DFT results

| compound | symmetry | case | functional | remark | result |
|---|---|---|---|---|---|
| LaNbSe4 | I41/a, no. 88 | - | GGA-PBEsol | doubtful | mean electronic dielectric constant ε∞ 11.55; mean long-wavelength refractive index 3.399 |
| SnSi6C | P3m1, no. 156 | at a pressure of 10 GPa | r²SCAN | - | density of states within about 0.2 eV of the Fermi energy 0.167 states/eV per atom |
| Ga2TaSbO8 | Cmmm, no. 65 | - | GGA-PBEsol | - | aggregate shear-wave velocity VS 3.722 km s⁻¹; Debye temperature ΘD from the average sound velocity 557.8 K |
| TaWSe3S | Pm, no. 6 | +1.5% biaxial strain in (001), no Poisson relaxation | HISS+SOC | - | density of states within about 0.2 eV of the Fermi energy 0.320 states/eV per atom |
| Ba2HfS4 | I4/mmm | - | GGA-PBEsol | doubtful | mean electronic dielectric constant ε∞ 7.306; mean long-wavelength refractive index 2.703 |
| CaAl2Ge2O8 | P-3, no. 147 | - | GGA-PBEsol | - | polycrystalline shear modulus in the Voigt-Reuss-Hill approximation 38.84 GPa; modulus of elasticity (Hill average) 102.7 GPa; single-crystal elastic constant C11 170.9 GPa; single-crystal elastic constant C12 82.47 GPa; single-crystal elastic constant C13 54.97 GPa; single-crystal elastic constant C33 147.8 GPa |
| Ga3Al4P6Bi | R3m, no. 160 | - | PET-MAD-S 1.6 (machine-learned potential) | without LO-TO splitting | highest phonon wavenumber at q = 0 (without LO–TO splitting) 464 cm⁻¹ |
| ZrNb2C | Cmmm, no. 65 | - | HSE | - | density of states within about 0.2 eV of the Fermi energy 0.393 states/eV per atom; average Fermi velocity 4.436 10⁵ m/s |
| Mg3CdSSeTe2 | Cm | - | r²SCAN | - | me* 0.23 m0 |
| TiSiC2 | P-4m2, no. 115 | uniaxially strained by +1% along [001] | r²SCAN | - | cell parameter a 3.172 angstrom; cell length c 9.351 angstrom; ρ 3.529 g/cm^3; average distance from each atom to its closest neighbor 1.948 angstrom; shortest center-to-vertex distance in the C coordination polyhedron 1.904 angstrom; d_max from C to its first coordination shell 2.043 angstrom |
| ScAu4In | Cmmm, no. 65 | at the lattice parameters of YAu4In | r²SCAN | - | density of states within about 0.2 eV of the Fermi energy 0.348 states/eV per atom; Drude plasma energy ħω_p averaged over directions 4.880 eV; ⟨ρλ⟩ (orientational average) 15.58 10⁻¹⁶ Ω m² |
| C54-titanium disilicide | - | +2.4% [001] uniaxial strain, lateral dimensions fixed | PET-OMat-S (machine-learned potential) | - | E(ε) − E(0) 8.792 meV/atom; axial stress under uniaxial loading (tensile positive) 7.867 GPa |
| Ga4BAs4Sb | R3m, no. 160 | - | SevenNet-0 (machine-learned potential) | - | polycrystalline shear modulus in the Voigt-Reuss-Hill approximation 22.55 GPa; modulus of elasticity (Hill average) 59.99 GPa; single-crystal elastic constant C11 88.17 GPa; single-crystal elastic constant C12 43.20 GPa; single-crystal elastic constant C13 38.55 GPa; single-crystal elastic constant C33 115.2 GPa |
| Sc2In3N5 | Imm2, no. 44 | - | r²SCAN | - | calculated minimum direct band gap 1.324 eV |
| Ti3MoGe2 | P-3m1 | - | vdW-DF-cx | - | cell volume per atom 15.2 Å3/atom |
| Cu5AuGa2 | I4/mmm, no. 139 | - | r²SCAN | - | density of states within about 0.4 eV of the Fermi energy 0.292 states/eV per atom; highest phonon frequency at q = 0 for the cell used in the calculation 236.7 cm⁻¹ |
| FePt2Cu | P4/mmm, no. 123 | - | PET-OMat-S (machine-learned potential) | - | lowest optical phonon frequency at Γ (imaginary shown as negative) 76.51 cm⁻¹ |
| Pd4Mo | R-3m, no. 166 | - | GGA-PBEsol | - | density of states within about 0.2 eV of the Fermi energy 0.732 states/eV per atom; Drude plasma energy ħω_p averaged over directions 4.087 eV; bare in-plane plasma frequency ωp,ab 4.263 eV; bare c-axis plasma frequency ωp,c 3.712 eV; ⟨ρλ⟩ (orientational average) 12.34 10⁻¹⁶ Ω m²; basal-plane ρλ 11.39 10⁻¹⁶ Ω m² |
| Pb2Ge2STe3 | R3m | - | HLE17 | - | calculated VBM–CBM gap 1.23 eV |
| CaGa3 | Pm-3m, no. 221 | - | MACE-MPA-0 (machine-learned potential) | - | lowest optical phonon frequency at Γ (imaginary shown as negative) 45.73 cm⁻¹ |
| RbLiCdTe2 | I-4m2, no. 119 | - | DFT-LDA | - | mh* (harmonic average over directions) 0.325 m0 |
| MgCuO2 | Cmme, no. 67 | uniaxially strained by -3% along [010] | GGA-PBEsol | - | density of states within about 0.2 eV of the Fermi energy 0.243 states/eV per atom; E(ε) − E(0) 6.827 meV/atom; axial stress under uniaxial loading (tensile positive) -7.973 GPa |
| InAl3P2As2 | R3m | at 2 GPa | HSE | - | cell volume per atom 22.3 Å3/atom |
| KRbH2F4 | I422, no. 97 | - | mBJ | - | calculated VBM–CBM gap 11.33 eV |
| CaNi4O8 | R-3m, no. 166 | (0001) plane strained biaxially by +1.5% | r²SCAN | without LO-TO splitting | highest phonon wavenumber at q = 0 (without LO–TO splitting) 629 cm⁻¹ |
| CsNbF3 | Pm-3m | - | GGA-PBEsol | doubtful: the cells may be in different spin or electronic states, so their differences needn't come from the stated change | highest phonon frequency at q = 0 for the cell used in the calculation 433.8 cm⁻¹ |
| Sr2CaS3 | P-3m1, no. 164 | - | GGA-PBEsol | - | cell volume per atom 25.2 Å3/atom |
| In2SnGeSe4 | P2/m | - | MACE-MPA-0 (machine-learned potential) | - | B0 48 GPa |
| HfGaAl2 | P4/mmm | - | r²SCAN | - | E_form -0.39 eV/atom |
| Sr2CaAl | P4mm, no. 99 | - | r²SCAN | - | ρ(300 K) 33.4 micro-ohm cm |
| HfTi2SiC4 | P3m1, no. 156 | (0001) plane strained biaxially by +0.8% | HSE | - | calculated VBM–CBM gap 1.46 eV |
| MgMoN2 | P63/mmc | +4.5% biaxial strain in the (10-10) plane, other dimensions held | r²SCAN | - | calculated VBM–CBM gap 0.80 eV |